Calculated properties

[PBEsol] Mn2FeGa [#225], (110) surface, 8.2 Å film: density of states N(E) averaged over approximately E_F ± 0.2 eV = 1.206 states/eV per atom, spin polarization ratio near the Fermi energy = 18.61 %, maximum spin magnetic moment on a single atom = 3.174 μB
[PBEsol] BaSrPtSi, thin film exposing the (11-20) face, about 11 Å thick (on the ordered crystal's own axes): a-axis length = 7.420 Å, lattice parameter b = 8.798 Å, average nearest-neighbor distance = 2.751 Å, thickness excluding van der Waals radii = 9.211 Å
[PET-OMat-S (machine-learned potential)] W2SeTe3 [#187], neutral Se antisite on the Te site (site 2 of 3), 48-atom cell, from the pure elements (remark: doubtful: it includes the strain energy of another functional's geometry): E_form = -0.74 eV
[HSE06] HfNi7As2 [#139], (100) surface, 7.4 Å film: calculated energy gap = 0.00 eV